{"compound": "Cd1 Fe2 O4", "space_group": "I4₁/amd, No. 141", "method": "AM05", "largest on-site spin moment [Bohr magnetons]": 3.511}
{"compound": "S1 Sc2 Se2", "space_group": "P6̄m2, No. 187", "method": "rSCAN", "computed min. direct gap [eV]": 1.470}